Calculated properties

Cu2BeSiSe4 (space group Pmn21), temperature: 300 by Boltzmann equation in PET-MAD, on a structure that the potential relaxed and DFT didn't → share of the lattice thermal conductivity that is tunnelling between modes at 300 K by the Boltzmann equation in a learned potential 2.43 %, share of the heat-carrying phonons' scattering that is by four-phonon collisions at 300 K by the Boltzmann equation in a learned potential 10.8 %, free path beyond which half of the heat is carried at 300 K by the Boltzmann equation in a learned potential 117.0 nm, lattice thermal conductivity along a at 300 K by the Boltzmann equation in a learned potential 6.66 W/(m K), lattice thermal conductivity along b at 300 K by the Boltzmann equation in a learned potential 5.58 W/(m K), lattice thermal conductivity along c at 300 K by the Boltzmann equation in a learned potential 6.23 W/(m K)
Zn2BiSb3 (space group P41) by r²SCAN → net moment 0.00 μB per atom
WTe5(023) (space group Cmcm) by r2SCAN+rVV10 → work function 4.51 eV
BaSn2TeSe2 (space group P-3m1) by r2SCAN+rVV10 → volume 31.6 Å³ per atom
MgIn2O4 (space group R3m) by r²SCAN → volume 13.0 Å³ per atom
CaBi2 (space group Cmmm) by r2SCAN, intrinsic part, bands filled at 300 K → spin Hall conductivity in r2SCAN 394 ħ/e S/cm, spin Hall conductivity in r2SCAN with the spin along its own flow 244 ħ/e S/cm
Nb6IrAl (space group Pm-3) by r²SCAN → density 9.39 g/cm³, energy above competing phases -8 meV/atom, cohesive energy 6.52 eV/atom, states at Fermi level 0.78 per eV per atom
Cs2NaNiPd2RhTe6 (space group C2/m), temperature: 300, bands: hse06, carriers: holes, doping: 19 by perturbation theory (r2SCAN) → electronic permittivity, as AMSET was given it 11.8